DFT results

Ba2NI (No. 160) | r²SCAN+rVV10 | density 5.57 g/cm³ | energy above competing phases -27 meV/atom | cohesive energy 3.99 eV/atom